At the rVV10 level, C2H10N2O5 [P21212] shows a mean electron mass of 1.77 m_e.
According to DFT (PBEsol), orthorhombic Au2CdGeS4 [Pmn21, orthorhombic] has a mean electron mass of 0.43 m_e.
According to PET-OMat-S (machine-learned potential), orthorhombic Sc7Ni2Te2 [Imm2, orthorhombic] has an energy of formation of -0.6 eV/atom.
According to hybrid DFT (HSE06), orthorhombic BiScO3 [Pcca, orthorhombic] has a calculated band gap of 3.5 eV.
According to DFT (r2SCAN), Cs2SeI6 [Fm-3m] has a volume of 44 Å³/atom.
According to DFT-LDA, Cs2LiCoC6N6 [Fm-3m] has a calculated smallest direct gap of 4.182 eV.
According to DFT (PBEsol), orthorhombic Ti4WCo [Cmmm, orthorhombic] has a bulk modulus of 153 GPa.
At the v2-sregTM level, tetragonal ScPd6Sb [P4/mmm, tetragonal] (-1.2% biaxial strain in the (100) plane) shows a density of states within about 0.2 eV of the Fermi level of 0.339 states/eV per atom.
At the DFT (r2SCAN) level, tetragonal Pt4NiCu5 [P4/mmm, tetragonal] (+1% biaxial strain in the (001) plane) shows a net moment of 0.1 μB/atom.
According to mBJ, Pb2ScBiO6 [R-3] (+1.5% uniaxial strain along [0001]) has a calculated smallest direct gap of 2.102 eV.
At the PBEsol+DMFT level, Fe2Mn3Pt2Ni [Pmm2] (+1.5% biaxial strain in the (001) plane) shows a calculated band gap of 0.0 eV.
According to TPSS, orthorhombic W4IrPt3 [Fmm2, orthorhombic] has a calculated band gap of 0.0 eV.
According to DFT (PBEsol), orthorhombic TaNbW2 [Pmmm, orthorhombic] (+3% biaxial strain in the (001) plane, other dimensions held) has a density of states within about 0.2 eV of the Fermi level of 0.767 states/eV per atom, a mean Fermi velocity of 6.182 10⁵ m/s, an energy relative to the unstrained cell of 46.97 meV/atom and a mean in-plane stress, positive in tension of 14.55 GPa.
At the MACE-MPA-0 (machine-learned potential) level, trigonal Ge4Sn2SeTe5 [P3m1, trigonal] (remark: without LO-TO splitting) shows a top optical phonon of 177 cm-1.
At the DFT (r2SCAN) level, Al2SSe2 [Cc] (+1% uniaxial strain along [001]) shows a mean electron mass of 0.27 m_e.
According to DFT (r2SCAN), tetragonal ScPdSn2 [P4/nmm, tetragonal] has a volume of 21 Å³/atom.